First-principles data

Y2O3 in non-crystalline form, reaction Y-O + NH3 → Y-NH2 + H-O of one molecule with one Y-O bond, at the first-order saddle point, one 2.44 Å Y–O bond taken as typical, attacked Y bonded to 6 O, leaving O to 4 Y angled at 100°, 106°, 142° from the bond; r2SCAN+rVV10 (remark: a learned potential made the glass; other bonds change too; the attacked bond doesn't fully break); net charge on the attacked Y by Bader partitioning 2.18 e; Bader charge on the leaving O atom -1.41 e; Bader charge on the N atom of the molecule -1.52 e; transferred-H Bader charge 0.49 e